First-principles data

compound  space group  system  functional  remark  result
copper (Cu)  Fm-3m  S_i diffusion, at the energy maximum along the 3D migration pathway, S 6-fold coordinated by Cu, host Cu pushed off regular sites  DFT-r2SCAN  -  closest S-Cu contact 2.02 Å; off-center displacement of S from the vacancy at the nearest ideal Cu site 1.26 Å; sulfur hopping distance 2.08 Å
isolated neutral Co–Co diatomic system  -  lowest state found, impact parameter b = 0, vs. Ecm  scalar-relativistic MP2  not checked against measurements  apsis of the collision at 100 eV 0.910 Å; apsis of the collision at 300 eV 0.712 Å; apsis of the collision at 1000 eV 0.520 Å; apsis of the collision at 3000 eV 0.3695 Å
low-density a-InGaZnO4 model with ρ = 5.53 g·cm⁻³  -  H atom (neighbours Zn at 1.64 Å (which has 4 O), Ga at 1.96 Å (4 O); nearest O at 2.56 and 2.69 Å) at interstitial H (charge -1; as H on metal; nearest metals Zn at 1.6 Å, Ga at 2.0 Å, Zn at 3.0 Å, Zn at 3.1 Å and In at 3.2 Å)  DFT-r2SCAN  such values missed their lab check, which had only other elements; a learned potential made the glass; usually not the lowest form at this charge  ²H quadrupolar coupling constant (C_Q) 0.069 MHz; quadrupole asymmetry parameter η 0.07
m-zirconium dioxide  -  C_O-H_i associate, charge +1, at a 3-fold site of O, C1 symmetry, local vibrational mode: the 3rd highest of 3, mainly a stretch of O-C  DFT-r2SCAN  its lab check passed, but had no case like this  ¹²C→¹³C isotope shift of the harmonic frequency for the defect's C atom -20.9 cm⁻¹; Δω_harm (¹⁶O → ¹⁸O at an O site 1.50 Å from the defect C) -14.3 cm⁻¹
gas-phase reaction Nb(SiMe3)F4 → NbF4 + SiMe3  -  -  PBE0-D3(BJ)  not checked against measurements  BDE at 298 K 188.3 kJ mol⁻¹; entropy of reaction at 298 K and 1 bar 171 J/(mol K)
the gas-phase dissociative ionization e⁻ + Cr(PF3) → Cr⁺ + PF3 + 2 e⁻  -  -  CCSD(T)//ωB97X-D3(BJ)  not checked against measurements  thermodynamic threshold (T = 0 K) 6.82 eV
P21/c-phase Hf0.5Zr0.5O2 doped with scandium (6.25% of cations), with oxygen vacancies on 1.56% of oxygen sites for charge compensation and on another 1.56% without compensation  -  unstressed, disorder represented by a single Hf15Zr15Sc2O62 quasirandom cell  r2SCAN+rVV10  -  angle between the a and c axes of the monoclinic cell (β) 99.3 degrees; cell volume normalised by the number of cation sites 34.59 Å^3
gaseous IrBr4  -  name: iridium tetrabromide  ωB97M-V//ωB97X-D3(BJ)  not checked against measurements  VDE (anion) 4.82 eV